Within r²SCAN+U+rVV10, triclinic MoK$_{2}$BrCl$_{6}$ [P1] is found to have an electron density-of-states effective mass of 4.9 m_0, an effective density of states for electrons at room temperature of 2.7e+20 per cm³, a CB1–CB2 separation within the CBM spin channel of 0.12 eV, an energy separation to the opposite-spin conduction band minimum of 1.40 eV, a valence-band hole effective mass of 2.6 m_0 and a density of states effective mass of holes of 2.0 m_0.